Mo$_{3}$Hf$_{2}$Ta$_{3}$C$_{8}$ [P2/m] by r2SCAN meta-GGA -> compression modulus 318 GPa
Mo2RhNi [Pmmn] by DFT (PBEsol) -> compression modulus 280 GPa
NbRuCoGa [F$\bar{4}$3m], lattice parameters set to NbRuCoAl values by PET-OMat-S (machine-learned potential) -> compression modulus 202 GPa
MnFe$_{2}$SiGe [Pm] by PET-OMat-S (machine-learned potential) -> compression modulus 140 GPa
Cu$_{7}$In [Fm$\bar{3}$m] by GFN1-xTB (tight binding) -> compression modulus 78 GPa
Fe$_{2}$Co$_{7}$Pt$_{3}$ [Cm] by SevenNet-0 (machine-learned potential) -> compression modulus 201 GPa
Fe$_{2}$CoGe [P4/mmm] by MACE-MPA-0 (machine-learned potential) -> compression modulus 180 GPa
Co$_{4}$Ag$_{3}$In$_{3}$Sn$_{2}$ [R3m] by PET-OMat-S (machine-learned potential) (remark: not the ground state) -> compression modulus 83 GPa
Rb$_{2}$SBr$_{4}$ [I4/mmm] by AM05 -> compression modulus 8 GPa
Ni$_{4}$In$_{3}$ [I4/mmm] by MACE-MPA-0 (machine-learned potential) (remark: doubtful: it relaxed to a cell whose proportions differ from the given one's by over 8%) -> compression modulus 99 GPa
SrLa$_{2}$HfO$_{6}$ [R$\bar{3}$] by DFT (PBEsol) -> compression modulus 99 GPa
Ba$_{4}$Al [I4/m] by r2SCAN meta-GGA -> compression modulus 11 GPa